DFT-r2SCAN run on Y2Si4CN6 (space group P21/c, no. 14), for T = 600 K finished: lattice thermal conductivity = 2.1 W/(m K), isotopically pure lattice thermal conductivity = 2.2 W/(m K), lattice thermal conductivity in 100 nm grains = 2.0 W/(m K), lattice thermal diffusivity = 0.70 mm²/s, isochoric heat capacity = 3.06 MJ/(m³ K), heat capacity weighted anharmonic linewidth percent of frequency = 3.0
r²SCAN+U run on VMgO3 (space group Cmcm, no. 63), for T = 300 K finished: lattice thermal conductivity = 12 W/(m K), isotopically pure lattice thermal conductivity = 13 W/(m K), lattice thermal conductivity in 100 nm grains = 7.5 W/(m K), lattice thermal diffusivity = 5.8 mm²/s, isochoric heat capacity = 2.14 MJ/(m³ K), heat capacity weighted anharmonic linewidth percent of frequency = 1.7
DFT-r2SCAN run on Al4Bi2O9 (space group Pbam, no. 55), for T = 300 K finished: lattice thermal conductivity (a) = 7.9 W/(m K), lattice thermal conductivity (b) = 9.2 W/(m K), lattice thermal conductivity (c) = 9.3 W/(m K)
r²SCAN+rVV10 run on NdCsS2 (space group P63/mmc, no. 194), for T = 600 K finished: lattice thermal conductivity = 1.6 W/(m K), isotopically pure lattice thermal conductivity = 1.6 W/(m K), lattice thermal conductivity in 100 nm grains = 1.3 W/(m K), lattice thermal diffusivity = 1.2 mm²/s, isochoric heat capacity = 1.33 MJ/(m³ K), heat capacity weighted anharmonic linewidth percent of frequency = 4.0
r²SCAN+rVV10 run on Al5CuTe8 (space group C2, no. 5), for T = 600 K finished: lattice thermal conductivity (a) = 2.5 W/(m K), lattice thermal conductivity (b) = 2.6 W/(m K), lattice thermal conductivity (c) = 2.6 W/(m K)
r²SCAN+U run on Nd2CoMnO6 (space group P21/c), at 600 K finished: lattice thermal conductivity (a) = 3.2 W/(m K), lattice thermal conductivity (b) = 2.6 W/(m K), lattice thermal conductivity (c) = 3.4 W/(m K)
r²SCAN+U run on MoWO4 (space group Cmmm, no. 65), for T = 600 K finished: lattice thermal conductivity (a) = 12 W/(m K), lattice thermal conductivity (b) = 12 W/(m K), lattice thermal conductivity (c) = 29 W/(m K)
r²SCAN+U run on BaFe2P4O14 (space group P-1, no. 2), for T = 600 K finished: lattice thermal conductivity = 1.8 W/(m K), isotopically pure lattice thermal conductivity = 1.8 W/(m K), lattice thermal conductivity in 100 nm grains = 1.6 W/(m K), lattice thermal diffusivity = 0.67 mm²/s, isochoric heat capacity = 2.63 MJ/(m³ K), heat capacity weighted anharmonic linewidth percent of frequency = 3.4
r²SCAN+rVV10 run on SnCd2SiAs4 (space group I-42m, no. 121), for T = 300 K finished: lattice thermal conductivity (a) = 6.4 W/(m K), lattice thermal conductivity (b) = 6.4 W/(m K), lattice thermal conductivity (c) = 4.3 W/(m K)
DFT-r2SCAN run on YbBO3 (space group R-3c), at 300 K finished: lattice thermal conductivity (a) = 5.1 W/(m K), lattice thermal conductivity (b) = 5.1 W/(m K), lattice thermal conductivity (c) = 7.3 W/(m K)
DFT-r2SCAN run on Er3NdS6 (space group P21/m, no. 11), for T = 300 K finished: lattice thermal conductivity (a) = 2.5 W/(m K), lattice thermal conductivity (b) = 4.5 W/(m K), lattice thermal conductivity (c) = 3.5 W/(m K)
DFT-r2SCAN run on Al2SrGeO6 (space group C2/c, no. 15), for T = 600 K finished: lattice thermal conductivity = 1.8 W/(m K), isotopically pure lattice thermal conductivity = 1.8 W/(m K), lattice thermal conductivity in 100 nm grains = 1.7 W/(m K), lattice thermal diffusivity = 0.68 mm²/s, isochoric heat capacity = 2.67 MJ/(m³ K), heat capacity weighted anharmonic linewidth percent of frequency = 6.1